Calculated properties

We ran GGA-PBEsol on LaPt3Zn2 (space group #65) (+1.6% uniaxial strain along [010]) (remark: doubtful: the k-mesh, or the interpolation on it, may be too coarse) and found that its electronic density of states near the Fermi level (within about 0.2 eV) is 0.522 states/eV per atom. We ran GGA-PBE on fluorite-type CoSi2 (space group Fm-3m) and found that its electronic density of states near the Fermi level (within about 0.2 eV) is 0.350 states/eV per atom and its average Fermi velocity is 7.376 10⁵ m/s. When Ag3AuMg4 (space group #229) (-1.5% biaxial strain in the (001) plane) is calculated with vdW-DF, the electronic density of states near the Fermi level (within about 0.2 eV) is 0.284 states/eV per atom. When AgInSb2 (space group #12) is calculated with r²SCAN, the electronic density of states near the Fermi level (within about 0.2 eV) is 0.483 states/eV per atom and the average Fermi velocity is 9.752 10⁵ m/s. We ran r²SCAN on PdNiSi (space group F-43m) and found that its electronic density of states near the Fermi level (within about 0.2 eV) is 0.558 states/eV per atom, its average Fermi velocity is 7.266 10⁵ m/s, its C11 is 187.4 GPa, its C12 is 159.1 GPa and its C44 is -7.62 GPa. We ran rev-vdW-DF2 on MoSe2TaTe2 (space group #187) and found that its electronic density of states near the Fermi level (within about 0.2 eV) is 0.801 states/eV per atom. We ran GGA-PBEsol on FeNiTe2 (space group #164) (-4.5% biaxial strain in the (10-10) plane) and found that its electronic density of states near the Fermi level (within about 0.2 eV) is 0.885 states/eV per atom, its average Fermi velocity is 3.207 10⁵ m/s, its E_strain is 50.93 meV per atom and its ⟨σ_∥⟩ (tension positive) is -11.13 GPa. We ran LDA on hexagonal Sb2Te (space group P-3m1) (+1% biaxial strain in the (0001) plane) (remark: doubtful) and found that its electronic density of states near the Fermi level (within about 0.2 eV) is 0.076 states/eV per atom. We ran LDA on Ru2TaTi (space group #10) and found that its electronic density of states near the Fermi level (within about 0.2 eV) is 0.878 states/eV per atom and its average Fermi velocity is 4.886 10⁵ m/s. When C5Ti2V2W (space group #160) (+2.4% biaxial strain in the (0001) plane, other dimensions held) is calculated with GGA-PBEsol, the electronic density of states near the Fermi level (within about 0.2 eV) is 0.365 states/eV per atom. We ran LDA on Te (space group Pm-3m) (started as R-3m) and found that its electronic density of states near the Fermi level (within about 0.2 eV) is 0.536 states/eV per atom, its average Fermi velocity is 16.42 10⁵ m/s and its energy relative to the C2/m phase is 0.00 meV per atom. We ran GGA-PBEsol on FeLa2S6Ti (space group #225) (at 6 GPa) (remark: doubtful) and found that its electronic density of states near the Fermi level (within about 0.2 eV) is 0.213 states/eV per atom.